Simulation summary

r2SCAN+rVV10 gives single Nb atom on freestanding 1H-MoSe2 monolayer with an Se divacancy formed by removing the top and bottom Se atoms of one column (at the transition state for crossing the sheet) an E_def(sheet) of 5.73 eV. r2SCAN+rVV10 gives one Sc atom on free-standing monolayer GaS with one S vacancy in the upper face (at the transition state for passing through) an E_def(sheet) of 4.38 eV. rev-vdW-DF2 predicts that single niobium adatom on suspended monolayer TaS2 (1H polytype) without defects (at the transition state for crossing the sheet) has an E_def(sheet) of 5.81 eV. r2SCAN+rVV10 predicts that individual W atom on free-standing graphene with a pore-6 defect (six atoms of one ring removed), its 6 edge atoms each decorated with a single F (at the transition state for crossing the sheet) (remark: the highest hop lies on one face, not in the crossing) has an E_def(sheet) of 2.24 eV. r2SCAN+rVV10 gives one Hf atom on freestanding single-layer h-BN with an isolated N monovacancy (at the transition state for crossing the sheet) (remark: the highest hop lies on one face, not in the crossing) an E_def(sheet) of 8.20 eV. r2SCAN+rVV10 gives one K atom on suspended single-layer 1H-MoS2 containing one Mo vacancy (at the transition state for crossing the sheet) an E_def(sheet) of 2.29 eV. r2SCAN+rVV10 predicts that one Cu atom on suspended single-layer 1H-WSe2 containing one W vacancy (at the transition state for crossing the sheet) has an E_def(sheet) of 0.23 eV. r2SCAN+rVV10 gives single gold adatom on suspended monolayer MoSe2 (1H polytype) without defects (at the transition state for crossing the sheet) an E_def(sheet) of 5.77 eV. r2SCAN+rVV10 gives an Sc atom adsorbed on free-standing graphene containing a divacancy with 4 N-for-C substitutions around its edge (at the transition state for crossing the sheet) an E_def(sheet) of 1.05 eV. rev-vdW-DF2 predicts that single Zr atom on freestanding 1H-TaS2 monolayer with an S divacancy formed by removing the top and bottom S atoms of one column (at the transition state for crossing the sheet) has an E_def(sheet) of 3.23 eV. r2SCAN+rVV10 gives Na/InSe monolayer with one upper-face Se monovacancy (one Na atom, no substrate) (at the transition state for crossing the sheet) an E_def(sheet) of 1.55 eV. r2SCAN+rVV10 predicts that one lithium atom on an unsupported 1T-PtS2 monolayer with two sulfur vacancies, one on each side, at the closest possible distance (at the transition state for crossing the sheet) has an E_def(sheet) of 2.01 eV. r2SCAN+rVV10 gives one V atom on free-standing monolayer h-BN with a 21.8° tilt boundary of pentagons and heptagons, with B-B bonds (at the transition state for passing through) an E_def(sheet) of 5.47 eV. r2SCAN+rVV10 predicts that one Ca atom on free-standing pristine monolayer 1T-PtS2 (at the transition state for passing through) has an E_def(sheet) of 6.27 eV. r2SCAN+rVV10 gives a lone Ru atom on unsupported monolayer 1H-MoS2 with one S vacancy on the upper face, under 4% in-plane biaxial tension (at the transition state for crossing the sheet) an E_def(sheet) of 2.12 eV. rev-vdW-DF2 predicts that one V atom on free-standing monolayer 1H-NbS2 with one S vacancy in the upper face (at the transition state for passing through) has an E_def(sheet) of 3.86 eV.